First-principles data

According to PBEsol, a single Ru adatom on bare RuAl(110) (unreacted with the surface) (remark: the same calculation in r2SCAN+rVV10 missed its lab check) has an atomic binding energy to the surface, referenced to the atom in vacuum (positive if bound) of 6.12 eV.

At the r²SCAN+rVV10 level, a single Ru adatom on the Ir(111) surface (unreacted on the surface) (remark: this method missed its lab check) shows an atomic binding energy to the surface, referenced to the atom in vacuum (positive if bound) of 4.95 eV.

According to PBEsol, one tungsten atom adsorbed on a 1T-phase PtSe2 monolayer (not restricted to non-reactive adsorption) (remark: the same calculation in r2SCAN+rVV10 missed its lab check; includes a reaction with the surface) has an atomic binding energy to the surface, referenced to the atom in vacuum (positive if bound) of 7.19 eV.

According to PBEsol, a single Mo adatom on Si(100)-(2×1), with one OH and one H on each dimer, and every OH on the same side of the row (not restricted to non-reactive adsorption) (remark: the same calculation in r2SCAN+rVV10 missed its lab check; an atom lies within the surface; it reacts with the surface, and a lower structure may well be missing) has an atomic binding energy to the surface, referenced to the atom in vacuum (positive if bound) of 4.27 eV.